DFT results

At the ωB97M(2)//PBE0-D3(BJ) level, the gas-phase reaction BH2(SMe) → BH2 + SMe (remark: not checked against measurements) shows a bond-breaking enthalpy at 298 K of 469.1 kJ/mol. According to ωB97M-V//PBE0-D3(BJ), the gas-phase reaction SiCpF3 → SiCpF2 + F has a bond-breaking enthalpy at 298 K of 678.4 kJ/mol, a Gibbs energy change on reaction at 298 K and 1 bar of 634 kJ/mol, a Gibbs energy change on reaction at 500 K and 1 bar of 604 kJ/mol and a Gibbs energy change on reaction at 700 K and 1 bar of 573 kJ/mol. At the PBE0-D3(BJ) level, the gas-phase reaction NbF4(NH2) → NbF4 + NH2 (remark: not checked against measurements) shows a bond-breaking enthalpy at 298 K of 336.5 kJ/mol and a ΔS_rxn at 298 K and 1 bar of 168 J/(mol K). At the PBE0-D3(BJ) level, the gas-phase reaction HfCl3(NCO) → HfCl3 + NCO (remark: not checked against measurements) shows a bond-breaking enthalpy at 298 K of 513.5 kJ/mol and a ΔS_rxn at 298 K and 1 bar of 165 J/(mol K). According to ωB97M-V//PBE0-D3(BJ), the gas-phase reaction WF6(CO) → WF6 + CO (remark: this method missed its lab check; a ligand is only loosely held) has a bond-breaking enthalpy at 298 K of 0.9 kJ/mol, a Gibbs energy change on reaction at 298 K and 1 bar of -24 kJ/mol, a Gibbs energy change on reaction at 500 K and 1 bar of -45 kJ/mol and a Gibbs energy change on reaction at 700 K and 1 bar of -66 kJ/mol. At the ωB97M(2)//PBE0-D3(BJ) level, the gas-phase reaction NbH5 → NbH4 + H (remark: not checked against measurements) shows a bond-breaking enthalpy at 298 K of 232.3 kJ/mol. According to r2SCAN-D4//PBE0-D3(BJ), the gas-phase reaction GaCl2(iPr-amd) → GaCl2 + iPr-amd (iPr-amd: N,N'-diisopropylacetamidinato) (remark: not checked against measurements) has a bond-breaking enthalpy at 298 K of 391.3 kJ/mol. At the r2SCAN-D4//PBE0-D3(BJ) level, the gas-phase reaction Ti(MeCp)Et3 → Ti(MeCp)Et2 + Et shows a bond-breaking enthalpy at 298 K of 208.8 kJ/mol. At the PBE0-D3(BJ) level, the gas-phase reaction SiCl3(NCO) → SiCl3 + NCO (remark: not checked against measurements) shows a bond-breaking enthalpy at 298 K of 479.7 kJ/mol and a ΔS_rxn at 298 K and 1 bar of 159 J/(mol K). At the CCSD(T)//PBE0-D3(BJ) level, the gas-phase reaction Lu(NH2)3 → Lu(NH2)2 + NH2 (remark: not checked against measurements) shows a bond-breaking enthalpy at 298 K of 400.5 kJ/mol. At the PBE0-D3(BJ) level, the gas-phase reaction TiMeCl3 → TiCl3 + Me shows a bond-breaking enthalpy at 298 K of 213.1 kJ/mol and a ΔS_rxn at 298 K and 1 bar of 154 J/(mol K). At the ωB97M-V//PBE0-D3(BJ) level, the gas-phase reaction Sn(NH2)2(NMe2)2 → Sn(NH2)(NMe2)2 + NH2 (remark: not checked against measurements) shows a bond-breaking enthalpy at 298 K of 299.9 kJ/mol, a Gibbs energy change on reaction at 298 K and 1 bar of 251 kJ/mol, a Gibbs energy change on reaction at 500 K and 1 bar of 216 kJ/mol and a Gibbs energy change on reaction at 700 K and 1 bar of 182 kJ/mol. According to ωB97M(2)//PBE0-D3(BJ), the gas-phase reaction SiMe2F2 → SiMe2F + F has a bond-breaking enthalpy at 298 K of 679.4 kJ/mol. According to ωB97M-V//PBE0-D3(BJ), the gas-phase reaction AlMe2Cl(NH3) → AlMe2Cl + NH3 (remark: this method missed its lab check) has a bond-breaking enthalpy at 298 K of 112.1 kJ/mol, a Gibbs energy change on reaction at 298 K and 1 bar of 70 kJ/mol, a Gibbs energy change on reaction at 500 K and 1 bar of 41 kJ/mol and a Gibbs energy change on reaction at 700 K and 1 bar of 13 kJ/mol. According to r2SCAN-D4//PBE0-D3(BJ), the gas-phase reaction SiCl3(Me-amd) → SiCl3 + Me-amd (Me-amd: N,N'-dimethylacetamidinato) (remark: not checked against measurements) has a bond-breaking enthalpy at 298 K of 386.0 kJ/mol. At the r2SCAN-D4//PBE0-D3(BJ) level, the gas-phase reaction PF2 → PF + F shows a bond-breaking enthalpy at 298 K of 496.5 kJ/mol.